Formula & System & Theory & Remark & Result \\
\hline
3C-SiC (F-43m) with Sb on 1.56% of the C sites (7.6×10²⁰ cm⁻³) & periodic array of neutral dopants, at the undoped r2SCAN lattice, no spin-orbit coupling & HSE06 on r²SCAN geometries & not checked against measurements & root-mean-square matrix element for electron scattering by dopants, multiplied by the cell volume, at wavevector transfer 1.44 Å⁻¹ and 0.00 eV from the band edge 140 eV Å³ \\
diamond-structure Ge (Fd-3m) in which C replaces 0.463% of the atoms (N_C = 2.0×10²⁰ cm⁻³) & periodic charge-neutral doping, pristine r2SCAN lattice constants, SOC not included, using the L-valley conduction band edge & LAK on r²SCAN geometries & not checked against measurements & root-mean-square matrix element for electron scattering by dopants, multiplied by the cell volume, at wavevector transfer 1.11 Å⁻¹ and 0.03 eV from the band edge 150 eV Å³ \\
β-Ga2O3 (C2/m) with W on 1.67% of the Ga sites (6.3×10²⁰ cm⁻³) & periodic array of neutral dopants, site beside 6 O, at the undoped r2SCAN lattice, site symmetry m, no spin-orbit coupling & LAK on r²SCAN geometries & not checked against measurements; dopant states pin the Fermi level, so the carrier count is an estimate & root-mean-square matrix element for electron scattering by dopants, multiplied by the cell volume, at wavevector transfer 0.56 Å⁻¹ and 0.92 eV from the band edge 31 eV Å³ \\
In₂O₃:Al (Ia-3, [Al] = 4.8×10²⁰ cm⁻³, 1.56% of In sites) & periodically repeated neutral dopants, site with 6 O neighbors and point symmetry -3, r2SCAN lattice constants of the pristine host, no SOC & TASK on r²SCAN geometries & not checked against measurements; another form is close in energy, and other methods may prefer it & root-mean-square matrix element for electron scattering by dopants, multiplied by the cell volume, at wavevector transfer 0.54 Å⁻¹ and 0.99 eV from the band edge 45 eV Å³ \\
Bi-substituted SiGe (F-43m, 1.56% Bi occupancy on the Si site, 3.7×10²⁰ cm⁻³) & long-range-ordered alloy, regularly spaced neutral dopants, constrained to the pristine r2SCAN cell, no SO coupling & TASK on r²SCAN geometries & not checked against measurements & root-mean-square matrix element for electron scattering by dopants, multiplied by the cell volume, at wavevector transfer 0.57 Å⁻¹ and 0.04 eV from the band edge 80 eV Å³ \\
diamond-structure Si (Fd-3m) in which As replaces 0.781% of the atoms (N_As = 3.9×10²⁰ cm⁻³) & periodic charge-neutral doping, pristine r2SCAN lattice constants, SOC not included & LAK on r²SCAN geometries & not checked against measurements & root-mean-square matrix element for electron scattering by dopants, multiplied by the cell volume, at wavevector transfer 0.58 Å⁻¹ and 0.04 eV from the band edge 32 eV Å³ \\
InGaZnO₄:Al (R3m) at a doping concentration of 4.9×10²⁰ cm⁻³ (4% of In replaced) & crystalline, separate Ga and Zn layers, periodic dopants (q = 0), undoped r2SCAN cell, w/o SOC & r2SCAN & not checked against measurements & root-mean-square matrix element for electron scattering by dopants, multiplied by the cell volume, at wavevector transfer 0.50 Å⁻¹ and 0.80 eV from the band edge 32 eV Å³ \\
ZnO (space group P63mc) doped with 2.6×10²¹ cm⁻³ S (6.25% of the O sublattice) & periodic charge-neutral doping, pristine r2SCAN lattice constants, SOC not included & TASK on r²SCAN geometries & not checked against measurements & root-mean-square matrix element for electron scattering by dopants, multiplied by the cell volume, at wavevector transfer 0.60 Å⁻¹ and 1.05 eV from the band edge 46 eV Å³ \\
ZnO (P63mc) with H on 2.08% of the O sites (8.8×10²⁰ cm⁻³) & periodic array of neutral dopants, at the undoped r2SCAN lattice, site symmetry 3m, no spin-orbit coupling & r2SCAN & not checked against measurements; another form is close in energy, and other methods may prefer it & root-mean-square matrix element for electron scattering by dopants, multiplied by the cell volume, at wavevector transfer 0.60 Å⁻¹ and 1.05 eV from the band edge 160 eV Å³ \\
Ge (Fd-3m) with Bi on 3.12% of the Ge sites (1.4×10²¹ cm⁻³) & periodic array of neutral dopants, at the undoped r2SCAN lattice, no spin-orbit coupling, conduction band edge taken at L & LAK on r²SCAN geometries & not checked against measurements & root-mean-square matrix element for electron scattering by dopants, multiplied by the cell volume, at wavevector transfer 1.11 Å⁻¹ and 0.03 eV from the band edge 55 eV Å³ \\
heavily F-doped ZnO (P6₃mc) at a doping level of 5.9×10²⁰ cm⁻³ (1.39% of O replaced) & periodic charge-neutral doping, pristine r2SCAN lattice constants, SOC not included & TASK on r²SCAN geometries & not checked against measurements & root-mean-square matrix element for electron scattering by dopants, multiplied by the cell volume, at wavevector transfer 0.40 Å⁻¹ and 0.54 eV from the band edge 82 eV Å³ \\
diamond-structure Ge (Fd-3m) in which Sb replaces 0.463% of the atoms (N_Sb = 2.0×10²⁰ cm⁻³) & periodic charge-neutral doping, pristine r2SCAN lattice constants, SOC not included, using the L-valley conduction band edge & r2SCAN & not checked against measurements & root-mean-square matrix element for electron scattering by dopants, multiplied by the cell volume, at wavevector transfer 1.11 Å⁻¹ and 0.03 eV from the band edge 16 eV Å³ \\
GaN (space group P63mc) doped with 1.2×10²¹ cm⁻³ S (2.78% of the N sublattice) & periodic charge-neutral doping, pristine r2SCAN lattice constants, SOC not included & HSE06 on r²SCAN geometries & not checked against measurements & root-mean-square matrix element for electron scattering by dopants, multiplied by the cell volume, at wavevector transfer 0.61 Å⁻¹ and 1.21 eV from the band edge 46 eV Å³ \\
Zr-doped InGaZnO₄ (R3m, 11.1% of Zn sites substituted, 1.4×10²¹ cm⁻³) & crystalline, separate Ga and Zn layers, periodic dopants (q = 0), undoped r2SCAN cell, w/o SOC & TASK on r²SCAN geometries & not checked against measurements & root-mean-square matrix element for electron scattering by dopants, multiplied by the cell volume, at wavevector transfer 0.73 Å⁻¹ and 1.51 eV from the band edge 5 eV Å³ \\
SnO2 (P42/mnm) with Ti on 6.25% of the Sn sites (1.7×10²¹ cm⁻³) & periodic array of neutral dopants, at the undoped r2SCAN lattice, no spin-orbit coupling & TASK on r²SCAN geometries & not checked against measurements & root-mean-square matrix element for electron scattering by dopants, multiplied by the cell volume, at wavevector transfer 0.82 Å⁻¹ and 1.90 eV from the band edge 70 eV Å³ \\
Sb-substituted SiGe (F-43m, 1.56% Sb occupancy on the Si site, 3.7×10²⁰ cm⁻³) & long-range-ordered alloy, regularly spaced neutral dopants, constrained to the pristine r2SCAN cell, no SO coupling & HSE06 on r²SCAN geometries & not checked against measurements & root-mean-square matrix element for electron scattering by dopants, multiplied by the cell volume, at wavevector transfer 0.57 Å⁻¹ and 0.04 eV from the band edge 3 eV Å³ \\